First-principles data

tetragonal Ca₄RbKCs₂Sb₄ (I4mm, #107)
functional: HSE06
calculated minimum vertical band gap: 2.244 eV

orthorhombic Ge₃TiO₈ (Pmmm, #47)
functional: HSE06
calculated minimum vertical band gap: 3.062 eV

cubic IrPS (P2₁3, #198), +3.6% uniaxial deformation along [001]
functional: HSE03
calculated minimum vertical band gap: 2.875 eV
total energy per atom referenced to zero strain: 25.37 meV/atom
uniaxial tensile stress (negative in compression): 14.59 GPa

trigonal Mg₂SeTe (P3m1, #156), strained +6.75% in shear between [0001] and [1-100]
functional: AM05
calculated minimum vertical band gap: 1.778 eV